Simulation summary

Task: estimate the LAK result for Sr2TiSnO6 in P4/mmm, #123 (under 2 GPa).
Answer: calculated band gap E_g 3.4 eV

Task: estimate the HSE06@PBE result for Al3PAs2 in I-4m2, #119 (-2.25% axial strain in the [100] direction).
Answer: calculated band gap E_g 1.9 eV